DFT results

Crystal & Symmetry & Case & Method & Remark & Result \\
\hline
hexagonal Zr & P6$_{3}$/mmc & interstitial boron (B$_{\mathrm{i}}$) diffusion, at the highest saddle for diffusion within the (001) plane, B next to 6 Zr & DFT (r2SCAN) & - & q$_{Bader}$(B) -2.06 e; boron atomic volume V from Bader partitioning 16.8 Å3 \\
4H-SiC with SiO$_{2}$ films on its polar faces & - & C atom (bonded to 4 Si at 1.85 to 2.14 Å; 3.0 Å from the defect's centre; 3.9 Å into the 4H-SiC from the interface at the Si face (0001) of 4H-SiC) at a C vacancy (charge -2; 6.4 Å into the 4H-SiC from the interface at the Si face (0001) of 4H-SiC) in a stack & hybrid DFT (HSE06) & one small model of the interface & IAO partial charge on C in the ground state -1.07 e \\